HSE06 run on α-Al2O3 [R-3c], Pt atom occupying an Al lattice site, -1 charge state, S = 1, near-C3 symmetry finished: net spin on all the Al atoms = 0.00 electrons, net spin on all the O atoms = 0.63 electrons, net spin on all the Pt atoms = 1.37 electrons
r²SCAN on HSE06 geometries run on AlN, Zn atom occupying an Al lattice site next to a Ca atom occupying an Al lattice site, Q = -1, S = 1/2, point group ~Cs finished: net spin on all the Al atoms = 0.00 electrons, net spin on all the Ca atoms = 0.04 electrons, net spin on all the N atoms = 0.94 electrons, net spin on all the Zn atoms = 0.02 electrons